Within DFT-PBE, BaAg5 (space group P6/mmm) is found to have a lowest optical-branch frequency at the BZ center (negative for an imaginary mode) of 35.25 cm⁻¹.